Simulation summary

1. YPaC₂ in I4₁/amd: r2SCAN lattice-mismatch strain for the best symmetry-conserving match to a diamond(001) substrate 1.0 %, MCIA on diamond(001) (strain ≤ 2%) 25 Å², misfit strain for the best simple symmetry-preserving match to diamond(001) 1.0 %, film strain on (001) diamond in the best-matching simple epitaxial relationship 1.0 %